DFT results

We ran PBEsol on silicon diffusion along the Σ=13 (510)[001] symmetric tilt boundary of body-centred cubic W (remark: the same calculation in r2SCAN missed its lab check) and found that its segregation energy relative to the most stable site in bulk W (negative = favourable) is -1.79 eV.